Simulation summary

- Rb₂CaCuF₆ (P4/mmm, No. 123): HSE06 calculated band gap E_g 4.2 eV
- GdMn₂O₅ (Pbam, No. 55): HSE06 calculated band gap E_g 3.1 eV
- MoO₂(HPO₄)·H₂O (P2₁/m, No. 11): HSE06 calculated band gap E_g 4.7 eV
- FeSb(PO₄)₂ (P2₁/m, No. 11): HSE06 calculated band gap E_g 2.9 eV